Simulation summary

## TiRhPdGa (I-4m2, #119)
r2SCAN results
electronic density of states near the Fermi level (within about 0.4 eV): 0.504 states/eV per atom

## LaNiRuGe2 (I-4m2, #119)
PBEsol results
electronic density of states near the Fermi level (within about 0.4 eV): 0.645 states/eV per atom